DFT results

Calculations on the reaction Ga* + F* + Si(CH3)3(OCH3)(g) → Ga(OCH3)* + SiF(CH3)3(g) at a top Ga atom (originally bonded to 3 N and 3 F) on GaN(0001), with three F for every four top Ga atoms (1.40 nm² cell) with HSE06-D3(BJ)//r2SCAN+rVV10 (remark: not checked against measurements; the polar slab has an unscreened field) yield an energy change on ligand uptake of -0.90 eV.

Calculations on the reaction La(HCOO)2* + Cl* + HCOOH(g) → La(HCOO)3* + HCl(g) at a top La atom (originally bonded to 8 Cl) on LaCl₃(101̄0) (lateral cell area of 1.96 nm²) with rev-vdW-DF2//r2SCAN+rVV10 (remark: not checked against measurements) yield an energy change on ligand uptake of 0.00 eV.

Calculations on the reaction ZrI* + F* + SiI4(g) → ZrI2* + SiFI3(g) at a top Zr atom (originally bonded to 6 F) on (1̄11) face of β-ZrF₄ (lateral cell area of 1.80 nm²) with rev-vdW-DF2//r2SCAN+rVV10 (remark: not checked against measurements) yield an energy change on ligand uptake of 0.35 eV.

Calculations on the reaction Hf(tfac)3* + Cl* + Htfac(g) → Hf(tfac)4* + HCl(g) (tfac = trifluoroacetylacetonate) at a top Hf atom (originally bonded to 4 O and 3 Cl) on chlorinated m-HfO₂(1̄11) with 9.2 Cl/nm² (lateral cell area of 1.31 nm²) with ωB97M-V//r2SCAN+rVV10 (remark: not checked against measurements; crowded by its periodic images; includes the strain of a crowded layer; may include a rearrangement of the surface) yield an energy change on ligand uptake of 0.40 eV.

Calculations on the reaction Sn(C2H5)* + F* + C2H6(g) → Sn(C2H5)2* + HF(g) at a top Sn atom (originally bonded to 5 O and 1 F) on fluorine-terminated rutile SnO₂(110) at 9.3 F nm⁻² (lateral cell area of 1.29 nm²) with HSE06-D3(BJ)//r2SCAN+rVV10 (remark: not checked against measurements; a state may be metastable; sensitive to the slab's thickness) yield an energy change on ligand uptake of 3.23 eV.

Calculations on the reaction Pb* + F* + SiI4(g) → PbI* + SiFI3(g) at a top Pb atom (originally bonded to 7 F) on (111) face of β-PbF₂ (lateral cell area of 1.35 nm²) with RPBE//r2SCAN+rVV10 (remark: not checked against measurements; may include a rearrangement of the surface) yield an energy change on ligand uptake of 0.04 eV.

Calculations on the reaction Pd(CH3CN)* + CH3CN(g) → Pd(CH3CN)2* at a top Pd atom (originally bonded to 4 Cl) on (110) facet of α-PdCl₂ (lateral cell area of 1.55 nm²) with HSE06-D3(BJ)//r2SCAN+rVV10 (remark: not checked against measurements; a state may be metastable) yield an energy change on ligand uptake of -0.57 eV.

Calculations on the reaction Al* + N2H4(g) → Al(N2H4)* at a top Al atom (originally bonded to 6 F) on α-AlF3(01-12) at its sixfold site (1.92 nm² cell) with RPBE//r2SCAN+rVV10 (remark: not checked against measurements; a state may be metastable) yield an energy change on ligand uptake of -1.47 eV.